{"compound": "Al_4 adsorbed on pristine rutile TiO2(110)", "system": "most stable structure located, not reacted with the substrate", "method": "rev-vdW-DF2", "remark": "the same calculation in r2SCAN+rVV10 missed its lab check; an atom lies within the surface; the lowest form lies wholly beneath the top layer; depends on the slab's thickness", "formation energy per atom with respect to bulk metal [eV]": -0.86, "average binding energy per atom of the supported cluster, free-atom reference (positive = bound) [eV]": 4.21, "energy to split into supported clusters of 2 and 2 atoms [eV]": -1.27}
{"compound": "3-atom Rh nucleus on H-terminated Si(111) (1 H per top Si)", "system": "lowest energy found, reactions with the surface allowed", "method": "DFT (PBEsol)", "remark": "the same calculation in r2SCAN+rVV10 missed its lab check; an atom lies within the surface; the lowest form lies wholly beneath the top layer; it reacts with the surface, and a lower structure may well be missing", "formation energy per atom with respect to bulk metal [eV]": 0.20}